Simulation summary

Within DFT-r2SCAN, the (010) surface plane of Zr2CoGe2 (C2/m) (d_slab = 3.9 Å) is found to have a surface energy of 2.1 J/m².
The neutral Nb vacancy (VNb) (site 1 of 4) in TiNb4TaC6 (P1) (36-atom simulation cell) was studied in DFT-PBEsol (remark: doubtful: it relaxed to a cell whose proportions differ from the given one's by over 8%), where its density of states within about 0.4 eV of the Fermi level equals 0.306 states/eV per atom.
Within r2SCAN+rVV10, Ag2GaBS4 (I-4) is found to have an electron effective mass of 0.22 electron masses.
Within DFT-PBEsol, a neutral Si interstitial (Si(i)) in ordered Ge0.875Si0.125 (P-4m2) (32-atom simulation cell) is found to have a theoretical gap between filled and empty levels of 0.000 eV.
The (110) surface plane of CuAu5Sn4 (I4) (d_slab = 5.9 Å) was studied in DFT-r2SCAN, where its theoretical band gap equals 0.0 eV.
The (010) surface plane of HfPd6Zn5 (Cmmm) (d_slab = 12.0 Å) was studied in rev-vdW-DF2 (remark: doubtful: it includes the strain energy of another functional's geometry), where its surface energy equals 1.6 J/m².
Within PET-OMat-S (machine-learned potential), YAgHfS4 (Imma) is found to have a shear modulus (Hill average) of 22.97 GPa, a Young's modulus (Hill average) of 61.46 GPa and a Poisson's ratio (Hill average) of 0.338.
Within DFT (LDA), V substituting for Si in NiSi2 (Fm-3m) (3.85% V) is found to have a density of states within about 0.4 eV of the Fermi level of 0.352 states/eV per atom, a spin polarisation near the Fermi level of 7.30 %, a net spin moment of the cell of 1.258 μB and a largest spin moment on one atom of 0.904 μB.
Within DFT (LDA), the (11-20) surface plane of MgPbSnS3 (P3m1) (d_slab = 7.9 Å) is found to have an ionization energy of 4.9 eV.
Mo4Ni3 (P6/mmm) was studied in DFT (LDA), where its density of states within about 0.4 eV of the Fermi level equals 1.152 states/eV per atom.
Fe7GaAl4 (P-3m1) was studied in PBEsol+DMFT, where its largest lasting moment of a d shell in the paramagnet equals 1.358 μB, its largest instantaneous moment of a d shell equals 2.115 μB and its mass enhancement of the quasiparticles equals 2.952.
The (100) surface of Hg2ZnO3 (Cmc21) (5.3 Å film) was studied in DFT-PBEsol, where its surface energy equals 0.5 J/m².
P substituting for B in Co21Ga2B6 (Fm-3m) (1 in 6) was studied in optPBE-vdW (remark: doubtful: it includes the strain energy of another functional's geometry), where its substitution energy equals -0.4 eV.
Within r2SCAN+SOC, Zn replacing Pd (ZnPd) in SrRhPdP2 (I-4m2) (1 in every 5 substituted) is found to have a density of states within about 0.4 eV of the Fermi level of 0.536 states/eV per atom.
The (100) surface plane of rubidium monouranate (I4/mmm) (d_slab = 10.8 Å) was studied in DFT-HSE06, where its mean distance to the nearest neighbour equals 2.245 Å, its distance between the film's outermost nuclei equals 8.802 Å and its shortest distance between two atoms equals 1.845 Å.
The (10-10) surface plane of C14 Nb2Ni3Si (d_slab = 8.3 Å) was studied in vdW-DF3-opt2 (remark: doubtful: it includes the strain energy of another functional's geometry), where its surface energy equals 2.7 J/m².
plutonium(III) chloride (P6_3/m) was studied in MVS (remark: doubtful), where its density of states within about 0.2 eV of the Fermi level equals 1.200 states/eV per atom and its spin polarisation near the Fermi level equals 100 %.
A freestanding sheet of WSnS4 was studied in BLYP (remark: doubtful), where its density of states within about 0.4 eV of the Fermi level equals 0.423 states/eV per atom.
The (101) surface of Zr3RuFe2 (P4/mmm) (6.0 Å film) was studied in PBEsol+DMFT, where its largest lasting moment of a d shell in the paramagnet equals 1.130 μB, its largest instantaneous moment of a d shell equals 2.015 μB and its mass enhancement of the quasiparticles equals 1.736.
Within DFT-HSE06, the neutral Ge vacancy (VGe) (site 1 of 2) in Zr2Ge (P31m) (27-atom simulation cell) is found to have a density of states within about 0.4 eV of the Fermi level of 0.565 states/eV per atom.
Within DFT-PBEsol, a neutral Ca interstitial (Ca(i)) in CaCuSn (P31m) (relative to the pure elements, supercell of 27 atoms) (remark: doubtful: the cell, or its vacuum, may be too small for this result) is found to have a formation energy of 2.4 eV.
Si replacing Be (SiBe) in B2 BeCu (1 in every 16 substituted) was studied in DFT-HSE06, where its density of states within about 0.4 eV of the Fermi level equals 0.203 states/eV per atom.
Within r2SCAN+D3(BJ)-ATM, As substituting for Sb (site 2 of 3) in Ba2Rh3PdSb4 (C222) (1 in 12) (remark: doubtful: it includes the strain energy of another functional's geometry) is found to have a substitution energy of 0.0 eV.
Within vdW-DF-cx, Sr replacing Ba (SrBa) in Ba2ZnAl7 (P-4m2) (1 in every 8 substituted) (remark: doubtful: it includes the strain energy of another functional's geometry) is found to have a substitution energy of 0.1 eV.
Within DFT-r2SCAN, CoCu5Al (R3m) is found to have a density of states within about 0.2 eV of the Fermi level of 0.404 states/eV per atom, a spin polarisation near the Fermi level of -28.02 % and a largest spin moment on one atom of 1.974 μB.
Within DFT-HSE06, ordered Mg0.5Zn0.5Te0.375Se0.625 (P1) is found to have a theoretical band gap of 2.6 eV.
Within HSE06+D3(BJ), a sheet of VTe3 (P21/m) (1 layer) (remark: doubtful: the run may have ended in a false, metastable or unconverged electronic or spin state) is found to have a magnetic moment of 0.3 μB per atom.
The (100) surface of LaNi2BiSb (P4/nmm) (6.8 Å film) was studied in DFT-r2SCAN, where its work function equals 3.9 eV.
Zr6GaBi (Pm-3) was studied in BEEF-vdW, where its density of states within about 0.4 eV of the Fermi level equals 1.254 states/eV per atom.
Within DFT-r2SCAN, the neutral Pt vacancy (VPt) in TiCo2Pt (P4/mmm) (32-atom simulation cell) is found to have a mean outward shift of the defect site's first shell of neighbours of -0.062 Å and a largest shift of a host atom of 0.073 Å.
Within r2SCAN+rVV10, Pb replacing Sc (PbSc) (site 2 of 2) in LaY3Sc4O12 (Pm) (1 in every 8 substituted) is found to have a net spin moment of the cell of 1 μB and a largest spin moment on one atom of 0.206 μB.
Within HSE12s, a (110) film of CaMgAuIn (about 12 Å thick (on the ordered crystal's own axes), with Zn for the outermost In) (remark: doubtful) is found to have a density of states within about 0.2 eV of the Fermi level of 0.506 states/eV per atom.